Simulation summary

Calculations on ZrN on Cd2SeTe(001) with r2SCAN meta-GGA yield an interfacial energy of 0.625 J/m².